Simulation summary

At the r²SCAN on HSE06 geometries level, W on In's site next to a vacancy of In in InGaZnO4 (P2/m) (Ga and Zn ordered in rows, charge +2, spin 1, on the In site with 6 O at a mean 2.19 Å and the In site with 6 O at a mean 2.19 Å, about C2 symmetry, nucleus: In with 6 O at 2.11 to 2.22 Å, 2.22 Å from the atom with the most spin, mean of 2 alike) shows an e²Qq/h of ¹¹⁵In of 145 MHz and a net spin within the atom's Voronoi cell of -0.006 electrons.

According to DD-PBE0 on HSE06 geometries, the Sn_In–V_In complex in bixbyite indium oxide (charge -1, spin 1/2, on the In site with 6 O at a mean 2.18 Å and the In site with 6 O at a mean 2.19 Å, about C1 symmetry, nucleus: In with 6 O at 2.11 to 2.24 Å, 2.23 Å from the atom with the most spin) (remark: this charge is never the stable one) has an e²Qq/h of ¹¹⁵In of 156 MHz and a net spin within the atom's Voronoi cell of -0.006 electrons.